Simulation summary

According to PBEsol, grain-boundary diffusion of Nb along the Σ11 (113)[1-10] symmetric tilt boundary of fcc Ir (remark: the same calculation in r2SCAN missed its lab check) has an energy of Nb in the substitutional position above its ground-state configuration there of 0.00 eV and an excess energy of the Nb_Ir–V_Ir defect complex over the most favorable Nb state there of 1.46 eV.